Simulation summary

Q: What does rVV10 give for a neutral Se interstitial in MoTaSe3Te in No. 156 (24-atom host supercell, chemical potentials taken from the elemental phases)?
A: The E_form is 2.31 eV.

Q: What does PBE+D3(BJ) give for a neutral As vacancy in CuPt-ordered GaAs0.5Sb0.5 in No. 160 (28-atom host supercell, chemical potentials taken from the elemental phases) (remark: doubtful: it includes the strain energy of another functional's geometry)?
A: The E_form is 2.61 eV.

Q: What does DFT-PBE give for a neutral Ga vacancy (next to 8 Ga, 2 Nb and 2 V) in NbVGa6 in C2/m (24-atom cell, from the pure elements) (remark: doubtful: it includes the strain energy of another functional's geometry)?
A: The E_form is 0.84 eV.

Q: What does AM05 give for a neutral Zn interstitial in ScZnInO4 in R3m (28-atom cell, from the pure elements) (remark: doubtful: it includes the strain energy of another functional's geometry)?
A: The E_form is 3.34 eV.

Task: estimate the rev-vdW-DF2 result for neutral antisite Re on the Mo sublattice (site 1 of 2) in ReMo2WSe8 in No. 25 (24-atom host supercell, chemical potentials taken from the elemental phases) (remark: doubtful: it includes the strain energy of another functional's geometry).
Answer: E_form 1.67 eV

Task: estimate the PBE+D3(BJ) result for a neutral O interstitial defect in ordered Ga0.4Al0.6Sb in No. 160 (30-atom host supercell, chemical potentials taken from the elemental phases) (remark: doubtful: it includes the strain energy of another functional's geometry).
Answer: E_form -2.50 eV

Task: estimate the MACE-MPA-0 (machine-learned potential) result for a neutral Ga interstitial in NiGa2S4 in C2/m (28-atom cell, from the pure elements) (remark: doubtful: it includes the strain energy of another functional's geometry).
Answer: E_form 0.25 eV

Task: estimate the DFT-PBEsol result for neutral antisite Si on the vanadium sublattice in A15 trivanadium silicide in No. 223 (supercell of 32 atoms, under vanadium-rich conditions).
Answer: E_form 1.83 eV

Q: What does PBE+D4 give for a neutral Si vacancy (site 2 of 3) in SrSi2 (strontium disilicide) in No. 62 (supercell of 24 atoms, under silicon-rich conditions) (remark: doubtful: it includes the strain energy of another functional's geometry)?
A: The E_form is 1.22 eV.

Task: estimate the DFT-r2SCAN result for a neutral O vacancy in rhombohedral LaAlO3 in R-3c (40-atom cell, from the pure elements) (remark: doubtful: it includes the strain energy of another functional's geometry).
Answer: E_form 6.70 eV

Q: What does PET-OMat-S (machine-learned potential) give for a neutral Si vacancy (site 1 of 2) in 6R-calcium disilicide (supercell of 24 atoms, under calcium-rich conditions)?
A: The E_form is 0.22 eV.

Task: estimate the DFT-r2SCAN result for neutral antisite Mg on the Ti sublattice in TiMg2SiO6 in No. 146 (40-atom host supercell, chemical potentials taken from the elemental phases).
Answer: E_form 6.91 eV

Task: estimate the MACE-MPA-0 (machine-learned potential) result for a neutral Ba vacancy (9-fold site) in Ba3Zr2O7 in I4/mmm (24-atom cell, from the pure elements).
Answer: E_form 7.63 eV

Q: What does SevenNet-0 (machine-learned potential) give for neutral antisite In on the Al sublattice in AlGaInSb3 in No. 156 (24-atom host supercell, chemical potentials taken from the elemental phases)?
A: The E_form is 0.15 eV.

Q: What does DFT-PBE give for a neutral Ga-on-In antisite (site 1 of 2) in In2GaAl3N6 in P3m1 (36-atom cell, from the pure elements)?
A: The E_form is -1.60 eV.

Task: estimate the DFT-PBEsol result for a neutral H interstitial defect in α-lead(IV) oxide in No. 60 (supercell of 24 atoms, under lead-rich conditions).
Answer: E_form -1.54 eV